Formula & Space group & System & Theory & Remark & Result \\
\hline
Hf1 Ta1 & Pm$\bar{3}$m, no. 221 & -2.25% biaxial strain in the (001) plane & r2SCAN-L & - & V/N 19.9 Å³/atom \\
Co4 Ga2 La1 Y2 & C2/m, no. 12 & - & DFT (r2SCAN) & doubtful & shortest center-to-vertex distance in the La coordination polyhedron 2.672 Å; distance from lanthanum to the furthest atom in its first coordination sphere 2.672 Å \\
Pb1 Sn1 V6 & Pm$\bar{3}$, no. 200 & - & MS-PBEl & - & formation energy from the elements 0.00 eV atom⁻¹ \\
Ti5Mg3 & Cmmm & - & DFT (r2SCAN) & - & Debye characteristic temperature from elastic data 401.8 K \\